Calculated properties

Q: What does GGA-PBEsol give for a neutral missing Zr atom (site 3 of 3) in HfZr5C5 (P-1) (33-atom cell)?
A: The electronic density of states near the Fermi level (within about 0.4 eV) is 0.328 states/eV per atom.

Task: estimate the HISS result for a neutral Rh-on-Zn antisite defect (next to 12 Zn) in RhZn7 (Fm-3m) (32-atom cell).
Answer: electronic density of states near the Fermi level (within about 0.4 eV) 0.289 states/eV per atom